First-principles data

* organosilica glass (SiCOH) with Si:CH3 = 3:2 (model composition Si₂₇C₁₈O₄₅H₅₄), reaction Si-CH3 + H2 → Si-H + CH4 of one molecule with one Si-CH3 bond, in the product state for a single 1.84 Å bond selected for its low transition-state energy, attacked Si coordinated by 3 O and 1 C, leaving C by 3 H and 1 Si at 110°, 111° and 112° to that bond: r2SCAN+rVV10 (remark: the glass is a bond-switching model) partial charge of the attacked silicon from Bader analysis 3.12 e, Bader charge on the attacking H atom of the molecule -0.66 e